{"formula": "CsMn₄PSe₃", "sg": "Amm2, orthorhombic", "xc": "r2SCAN+rVV10", "computed bandgap [eV]": 1.36}
{"formula": "H₃B₇O₉", "sg": "R3, rhombohedral", "xc": "PBE", "V/N [Å³/atom]": 26.5}
{"formula": "Na₂CdGeO₄", "sg": "Pmn2₁, orthorhombic", "xc": "r2SCAN", "net spin moment [μB per atom]": 0.00}
{"formula": "Y₂Pt₃Sn₃ intermetallic", "sg": "P6₃/mcm, hexagonal", "case": "ISPIN = 1", "xc": "r2SCAN", "crystallographic density D_x [g/cm^3]": 10.23, "crystal binding energy relative to isolated atoms [eV/atom]": 5.27, "electronic density of states at the Fermi level N(E_F) [per eV per atom]": 0.366}